First-principles data

DFT-r2SCAN predicts that Ti8C6SbAs (space group P2/m) has an average volume per atom of 12.2 Å³/atom.
rMS-RPBEl gives neutral antisite Zn on the Cu sublattice (site 2 of 2) in Al3ZnCu4 (space group Pmma) (32-atom cell) a DOS near EF (about ±0.4 eV) of 0.207 states/eV per atom.